DFT results

| Compound | Space group | System | Method | Remark | Result | observed |
|---|---|---|---|---|---|---|
| thallous arsenate (Tl3AsO4) | No. 173 | - | DFT (PBEsol) | - | volume 20.8 Å³ per atom | - |
| Cu4NiPtCo2 | No. 156 | (11-20) surface, thickness t = 6.4 Å | r2SCAN meta-GGA | - | density of states within about 0.2 eV of the Fermi level 0.639 states/eV per atom; spin polarisation near the Fermi level -45.07 %; largest spin moment on one atom 2.107 μB | - |
| Sn4Ir | No. 125 | (100) surface, thickness t = 12.7 Å | r2SCAN meta-GGA | - | work function 4.27 eV | - |
| Zn5AgPt4 | No. 123 | (101) surface, thickness t = 8.4 Å | HSE06 hybrid DFT | - | density of states within about 0.2 eV of the Fermi level 0.242 states/eV per atom | - |
| Cd4Pb3S5Se2 | No. 1 | - | DFT (PBEsol) | - | lattice constant a 4.000 Å; lattice constant b 6.954 Å; lattice constant c 12.06 Å | - |
| H4CrO2Cl2 | No. 12 | F_O defect, 1 in every 6 substituted | DD-RSH-CAM | not the ground state | net spin moment of the cell 13 μB | - |
| Al2MnV | No. 216 | (110) surface, thickness t = 4.1 Å | PBEsol+DMFT | - | largest lasting moment of a d shell in the paramagnet 3.321 μB; largest instantaneous moment of a d shell 3.511 μB | - |
| HgRb2GeSe4 | No. 82 | - | r2SCAN+SOC | - | mean electron effective mass 0.34 electron masses | - |
| Sn5CdSe6 | No. 12 | neutral Se_Sn defect (site 3 of 3), supercell size: 36 atoms, reference: pure elements | DFT-LDA | doubtful: it includes the strain energy of another functional's geometry | formation energy 1.04 eV | - |
| Hf4C3O | No. 65 | neutral C_i defect, supercell size: 32 atoms, reference: pure elements | optB88-vdW | doubtful: it includes the strain energy of another functional's geometry | formation energy 3.69 eV | - |
| AlGa7N5As3 | No. 1 | C_N defect (site 3 of 5), 1 in every 10 substituted | r2SCAN meta-GGA | - | lattice constant a 3.441 Å; lattice constant b 5.981 Å; lattice constant c 12.09 Å; mean distance from the doped site to its 4 nearest neighbours 2.023 Å; change in volume per atom -0.611 % | - |
| Ti3Fe4Ga | P4/mmm | - | HSE06 hybrid DFT | doubtful | density of states within about 0.4 eV of the Fermi level 0.257 states/eV per atom | - |
| AlRuCrHf | No. 216 | neutral V_Ru defect, simulation box of 32 atoms | TM | - | net spin moment of the cell 26 μB; largest spin moment on one atom 3.106 μB | - |
| BiCa8SbTe4Br2 | No. 21 | - | r2SCAN meta-GGA | - | onset of strong absorption (10 per μm) 2.339 eV; reflectance at 589 nm 25.50 %; refractive index at 589 nm 3.020; extinction coefficient at 589 nm 0.234; refractive index at 193 nm 1.655; extinction coefficient at 193 nm 1.845 | - |
| CoSc2Si2 | No. 12 | (010) surface, thickness t = 7.8 Å | r2SCAN meta-GGA | - | surface energy 2.13 J/m² | - |
| BiSc2S | No. 166 | Se_S defect, 1 in every 7 substituted | HSE06 hybrid DFT | - | density of states within about 0.4 eV of the Fermi level 0.377 states/eV per atom | - |
| Cu3K3As2 | No. 166 | neutral V_Cu defect, supercell size: 32 atoms, reference: pure elements | HSE06 hybrid DFT | doubtful: it includes the strain energy of another functional's geometry | formation energy 1.36 eV | - |
| germanium disulphide (GeS2) | No. 43 | (100) surface, thickness t = 9.2 Å | N12-SX | - | calculated smallest direct gap 2.541 eV | - |
| vanadium dibromide (VBr2) | No. 164 | neutral Vac_Br defect, simulation box of 27 atoms | HISS | not the ground state | calculated widest gap near the Fermi level 2.300 eV; calculated gap between filled and empty levels 2.300 eV; net spin moment of the cell 28 μB; largest spin moment on one atom 2.838 μB | - |
| strontium hafnium oxide (SrHfO3) | No. 63 | Na_Sr defect (4-fold site), with 25% sodium | DFT (PBEsol) | - | net spin moment of the cell 0.986 μB; largest spin moment on one atom 0.118 μB | - |
| AgPt4 | No. 12 | - | DFT (PBEsol) | - | volume 15.3 Å³ per atom | - |
| Nb5CuO6 | P4/mmm | far pair | vdW-DF3-opt1 | - | density of states within about 0.4 eV of the Fermi level 0.327 states/eV per atom | - |
| CuIr2O6 | No. 136 | F_O defect (site 1 of 2), 1 in every 24 substituted | DFT (PBEsol) | - | density of states within about 0.4 eV of the Fermi level 0.678 states/eV per atom | - |
| Ni2AuZn | Pmmn | (100) surface, 4.2 Å film | HSE06 hybrid DFT | - | density of states within about 0.2 eV of the Fermi level 0.611 states/eV per atom | - |
| LaAu10Ag2 | P-1 | Cd substituting for Au (site 5 of 6), 1 in 20 | HSE06 hybrid DFT | - | density of states within about 0.4 eV of the Fermi level 0.271 states/eV per atom | - |
| zinc telluride (ZnTe) | No. 136 | (100) surface, thickness t = 7.4 Å | DFT-LDA | - | ionization potential 5.37 eV | ZnTe (phase not stated): ionisation energy = 5.76 eV (photothreshold) |
| Ga8AsSb7 | Amm2 | neutral As interstitial, 32-atom cell | DFT-LDA | - | calculated gap between filled and empty levels 0.000 eV | - |
| Zn4TaZr5 | No. 123 | - | BEEF-vdW | doubtful: it includes the strain energy of another functional's geometry | formation energy -0.19 eV per atom | - |
| Mg4Ag5Sn | P4/mmm | (110) surface, 4.8 Å film | HSE06 hybrid DFT | - | density of states within about 0.2 eV of the Fermi level 0.319 states/eV per atom | - |
| Co4Ir3 | No. 139 | - | PET-OMat-S (machine-learned potential) | without LO-TO splitting | highest zone-center phonon frequency 247 cm⁻¹ | - |
| GaBP2 | No. 156 | (11-20) surface, thickness t = 8.7 Å | HSE06 hybrid DFT | - | calculated band gap 1.54 eV | - |
| Ga2CuBa | No. 63 | - | HSE12s | - | calculated band gap 0.00 eV | - |